Computed values

When Y2CClF [R3m] is calculated with r²SCAN+rVV10, the density is 4.49 g/cm³ and the cohesive energy is 5.99 eV/atom.
We ran r2SCAN on rhombohedral Ni6Co14Fe3B6 [No. 166] and found that its density is 8.35 g/cm³, its energy above competing phases is 43 meV/atom, its cohesive energy is 5.16 eV/atom and its states at Fermi level is 0.60 per eV per atom.
When RbBaZrTaO6 [Cmcm] is calculated with r2SCAN, the density is 6.52 g/cm³ and the cohesive energy is 6.55 eV/atom.
When monoclinic Cu4Ni3CoV4 [No. 10] is calculated with r2SCAN, the density is 8.28 g/cm³ and the states at Fermi level is 0.695 per eV per atom.
When tetragonal InBa2Sb2F [No. 132] is calculated with r²SCAN+rVV10, the density is 5.55 g/cm³, the energy above competing phases is 15 meV/atom and the cohesive energy is 4.01 eV/atom.
We ran PBEsol on tetragonal Bi2Al5Ru12Zr9Cs2 [No. 115] and found that its density is 8.05 g/cm³, its energy above competing phases is 50 meV/atom and its states at Fermi level is 0.67 per eV per atom.
We ran r2SCAN on tetragonal Nb5Si3 [No. 140] and found that its density is 7.13 g/cm³, its energy above competing phases is 45 meV/atom, its cohesive energy is 6.45 eV/atom and its states at Fermi level is 0.47 per eV per atom. In experiments on it, the density is 7.16 g/cm³.
We ran r2SCAN on SrY2Zr6N9 [P-31m] and found that its density is 6.65 g/cm³, its energy above competing phases is 28 meV/atom, its cohesive energy is 6.70 eV/atom and its states at Fermi level is 0.25 per eV per atom.
When trigonal Zr7AgS14 [No. 147] is calculated with r²SCAN+rVV10, the density is 3.97 g/cm³, the cohesive energy is 5.70 eV/atom and the states at Fermi level is 0.298 per eV per atom.
When triclinic Zn30OTe23S6 [No. 1] is calculated with HSEsol, the density is 5.59 g/cm³.
When MnP-type RhGe is calculated with revTPSS, the density is 9.91 g/cm³ and the states at Fermi level is 0.38 per eV per atom. Experimentally, it has a density of 9.8 g/cm³.
We ran r2SCAN on SrPtO3 [Cmcm] and found that its density is 8.82 g/cm³, its energy above competing phases is -8 meV/atom and its cohesive energy is 4.92 eV/atom.